DFT results

[constrained RPA (on r2SCAN's bands without spin)] lanthanum copper titanium oxide (La5CuTi3O15) in P3c1, bands: r2scan: cRPA Hubbard U for the frontier d bands = 1.9 eV, on-site exchange interaction J of the frontier d bands in the constrained random-phase approximation = 0.29 eV, U/W for the frontier d manifold in the constrained random-phase approximation = 13.20, ion-to-ion electron-transfer cost over the orbitals' spread due to hopping = 12.24
[r2SCAN+rVV10] ZrRhSbSe5 in Pm: magnetization M = 0.00 μ_B/atom
[r2SCAN+rVV10] AgCo2InTe6 in P21: calculated density = 7.50 g/cc, E_hull (compound itself excluded from the hull) = 119 meV/atom, crystal binding energy relative to isolated atoms = 3.21 eV per atom, D(EF) = 0.27 per eV per atom
[r2SCAN+rVV10] NaSrCd2GeBi in P3m1: cell volume per atom = 26.3 Å³/atom